Cr3Si-type trimolybdenum silicide, point defect Cr_Si, 1/8 substitution by r²SCAN+rVV10 → average DOS within approximately ±0.4 eV of the Fermi level 0.505 states/eV per atom, spin polarization P close to the Fermi level 6.23 %, net spin magnetisation per cell 3.123 Bohr magnetons, maximum spin magnetic moment on a single atom 2.691 Bohr magnetons